Within TPSS, Mg5Cd3S8 (P222, No. 16) (remark: doubtful: it includes the strain energy of another functional's geometry) is found to have a total-energy difference E − E(ordered P-4) of 0.731 meV per atom.